Calculated properties

formula	theory	zero-spin state above the triplet [eV]
NV⁻ in diamond with cap Si and back Si at (0, 0, −1)% strain, 1% ¹³C and 10% ²⁹Si	r²SCAN with broken-symmetry determinants	0.12